First-principles data

compound, symmetry, case, functional, remark, result
TiPdSi, Pnma, "(2 1 0) surface, Si-terminated, with Ti beneath", r2SCAN meta-GGA, -, work function 4.6 eV
FeNbO4, C2/m, "(1 0 0) surface, O-terminated, with Nb beneath, from the bulk band edges", r2SCAN+U, -, ionization energy 9.5 eV
baddeleyite-type HfO2, -, Lu-N pair (LuHf–NO), PBE0, the host may rearrange around Lu_Hf–N_O(+3), "binding energy (Lu_Hf⁻¹ + N_O⁺⁴ -> (Lu_Hf-N_O)⁺³, positive if bound) 1.16 eV"
CrNbF6, I4/mmm, "(0 0 1) surface, F-terminated, with CrNbF4 beneath, from the bulk band edges", r2SCAN+U, -, CBM depth below vacuum 4.1 eV
C12H8FeN10, C2/m, "(0 0 1) surface, H-terminated, with N beneath", r2SCAN+rVV10, -, displacement of surface hydrogen atoms away from the middle of the slab -0.06 angstrom
chalcopyrite GaAlP2, -, P vacancy (VP), HSE06 hybrid DFT, further charges may be stable, ε(+3/+1) − E_v 0.34 eV; E_c − ε(+3/+1) 1.95 eV; ε(+1/-1) − E_v 1.47 eV; E_c − ε(+1/-1) 0.81 eV
Gd0.75La1.25CuO4, I4/mmm, random alloy, r2SCAN meta-GGA, -, mean magnitude of m_s(Gd) inside atomic spheres 6.85 μ_B; mean magnitude of m_s(Cu) inside atomic spheres 0.48 μ_B
chalcopyrite CuGaTe2, I-42d, self-trapped hole, r2SCAN+rVV10, no self-trapped carrier was found, polaron stabilization energy 0.00 eV
Fe2Al, P-3m1, "(10-10) surface, ending in half a plane of Al over Fe", r2SCAN meta-GGA, -, displacement of surface aluminum atoms away from the middle of the slab -0.08 angstrom
B2 ScRh, -, "(1 0 0) surface, terminated by half a layer of Rh, with Sc beneath", r2SCAN meta-GGA, -, isotropic surface stress f (tensile positive) 0.5 N/m
monoclinic ZrO2, P21/c, Si on Zr's site next to Ta on Zr's site, HSE06 hybrid DFT, some electrons of Si_Zr–Ta_Zr(-2) may be the host's own; some electrons of Si_Zr(-2) may be the host's own, "binding energy (E_F at the CBM, positive if bound) 0.11 eV"
Mg3MnH7, P6_3/mmc, "(11-20) surface, terminated by half a layer of H, with Mg3MnH3 beneath, from the bulk band edges", HSE06 hybrid DFT, -, ionization energy 5.2 eV
V8C7, P4_332, dilute Bi solute, r2SCAN meta-GGA, it replaces V; with a chemical potential of -1.21 eV for the replaced atom, enthalpy of solution from the pure element 7.71 eV
alpha-Li3BO3, -, "F incorporated on the O sublattice (FO), site 4e at 0.47 0.14 0.4", r2SCAN with HSE06 band edges, -, ε(+1/-1) − E_v 5.10 eV; E_c − ε(+1/-1) 2.17 eV
ZnInGaO4, R3m, "As incorporated on the Ga sublattice (AsGa), in the growth that favours it most", r2SCAN with HSE06 band edges, -, formation energy (E_F = E_g/2) -0.08 eV
perovskite CaTiO3, Pnma, "Ca-on-Ti antisite (CaTi), in the growth that favours it most", r2SCAN with HSE06 band edges, "further charges may be stable; By its imaginary polar vibration the perfect crystal would distort at 0 K, and these numbers are for the undistorted form", formation energy (E_F = E_g/2) 1.94 eV